H2 adsorbed on Rh(211) precovered with 7.5 O per nm², 1.07 nm² cell by r2SCAN+rVV10//rev-vdW-DF2 (remark: the same calculation in rev-vdW-DF2 missed its lab check on clean surfaces; it may split as it lands; the slab's lower magnetic state isn't used) → change in adsorption energy relative to the clean surface (positive = weaker binding) 0.25 eV
(CH3)3CNH2(ads) on PhEt/Ru(0001) (PhEt coverage 1.3 nm⁻²), 1.59 nm² cell, PhEt: ethylbenzene by rev-vdW-DF2 (remark: this method missed its lab check on clean surfaces; the clean surface's cell may differ in width) → change in adsorption energy relative to the clean surface (positive = weaker binding) 0.24 eV
CHOH* on CO-precovered Mo(110), 10.7 CO nm⁻², simulation cell of 1.12 nm² in the surface plane by RPBE//rev-vdW-DF2 (remark: the same calculation in rev-vdW-DF2 missed its lab check on clean surfaces; an adsorbed state may be short-lived) → change in adsorption energy relative to the clean surface (positive = weaker binding) 1.38 eV